DFT results

[WC] ZnCdPdSc (F-43m), lattice fixed to that of ScPdAuZn: density of states within about 0.2 eV of the Fermi level = 0.550 states/eV per atom, mean Fermi velocity = 5.543 10⁵ m/s
[LDA] IrMoVTi (F-43m): volume = 13.9 Å³ per atom
[PBEsol] RuIrSi2 (Pmn2_1): density of states within about 0.2 eV of the Fermi level = 0.310 states/eV per atom, shear modulus (Hill average) = 129.6 GPa, Young's modulus (Hill average) = 331.4 GPa, Poisson's ratio (Hill average) = 0.279, longitudinal speed of sound in a polycrystal = 6.260 km/s, transverse speed of sound in a polycrystal = 3.467 km/s
[r2SCAN] Ta2BiInO8 (P-1): density = 8.830 g/cm³, mean distance to the nearest neighbour = 1.982 Å, lattice constant a = 5.368 Å, lattice constant b = 7.600 Å, lattice constant c = 7.642 Å, mean distance from Bi to its 7 nearest neighbours = 2.451 Å
[r2SCAN] ordered Zn0.25Mg0.75S0.75Se0.25 (R3m), biaxially strained by +1% in the (11-20) plane (remark: without LO-TO splitting): highest zone-center phonon frequency = 392 cm⁻¹
[BEEF-vdW] AgNa2AsSe4 (I-4): volume = 27.6 Å³ per atom
[MACE-MPA-0 (machine-learned potential)] AlAgSe2O8 (C2/m): lowest optical phonon at the zone centre (negative if imaginary) = 30.21 cm⁻¹
[PBEsol] SnCa3Sr3S8 (R-3m), [11-20] axis strained by +3%, remaining dimensions unchanged: lowest optical phonon at the zone centre (negative if imaginary) = 72.13 cm⁻¹
[PET-OMAD-S (machine-learned potential)] CaAl2Te4 (I422): lowest optical phonon at the zone centre (negative if imaginary) = 46.99 cm⁻¹, mean lattice thermal conductivity at 300 K = 1.298 W/(m K), lattice thermal conductivity across the c axis at 300 K = 0.798 W/(m K), lattice thermal conductivity along the c axis at 300 K = 2.296 W/(m K), mean lattice thermal conductivity at 300 K with a single isotope of each element = 1.306 W/(m K)
[PET-OMAD-S (machine-learned potential)] Mo2LaGe2C (P4/mmm): lowest optical phonon at the zone centre (negative if imaginary) = 56.65 cm⁻¹
[HSE06] Ag2SrSe2 (P-3m1): volume = 25.0 Å³ per atom
[MACE-MPA-0 (machine-learned potential)] AuScOSe (Cmme): formation energy = -1.76 eV per atom
[PBEsol] ordered InAs0.25P0.75 (Cm) (remark: without LO-TO splitting): highest zone-center phonon frequency = 318 cm⁻¹
[PBEsol] Mg3ZnSe3Te (Pm): hole mass (harmonic mean over directions) = 0.370 m_e, shear modulus (Hill average) = 15.53 GPa, Young's modulus (Hill average) = 42.01 GPa, Poisson's ratio (Hill average) = 0.353, longitudinal speed of sound in a polycrystal = 4.183 km/s
[PET-OMat-S (machine-learned potential)] In3Pd2 (P-3m1), -2.4% (0001) biaxial strain, out-of-plane dimension fixed: lowest optical phonon at the zone centre (negative if imaginary) = 87.04 cm⁻¹
[PET-OMat-S (machine-learned potential)] Sn3Co6Ti2Zr (Immm): transverse speed of sound in a polycrystal = 3.181 km/s, elastic Debye temperature = 430.8 K